| Formula | Symmetry | System | Functional | Remark | Result | expt. |
|---|---|---|---|---|---|---|
| Ge, doped with 10^20.29 cm⁻³ Ga, grown at 700 °C | - | - | VASP (PBEsol with hybrid band edges) | in holes, at the solubility limit | log10 of the doping limit in cm⁻³ 20.49 | - |
| AlCuTe2 | Cmmm, orthorhombic | - | DFT-r2SCAN | - | formation energy with respect to competing phases 60 meV per atom | - |
| nitrogen-doped Cu2O (10^15 cm⁻³) codoped with silver (10^20.7 cm⁻³) and grown at T = 1100 °C with anion share 0.85 | - | - | HSE06 with PBEsol spin-orbit shift | - | acceptor level E_A 0.535 eV | - |
| Si2O3S | Ima2, orthorhombic | start: r²SCAN | GW (G0W0 from r2SCAN) | - | calculated bandgap 7.8 eV | - |
| HfPbSi2O8 | Pmma, orthorhombic | - | r2SCAN+rVV10 | - | density 7.11 g/cm3; formation energy with respect to competing phases 56 meV per atom; cohesive energy E_c 6.24 eV per atom | - |
| RbH | Pm-3m | - | DFT-r2SCAN | - | E_f -0.2 eV per atom | RbH (Fm-3m): formation enthalpy = -12.98 kcal/mol (298 K, dissociation pressure) |
| K5NaI6O18 | P1, triclinic | - | DFT-r2SCAN | - | E_f -1.0 eV per atom | - |
| RbPbBr3 | R-3 | - | r2SCAN+rVV10 | - | E_f -1.4 eV per atom | - |